compound  space group  functional  remark  energy of mixing from ZrSe5 and HfSe5 in the Cmcm structure [meV/atom]
ordered Hf$_{0.5}$Zr$_{0.5}$Se$_{5}$  Amm2, No. 38  revTPSS  doubtful: it includes the strain energy of another functional's geometry  0.106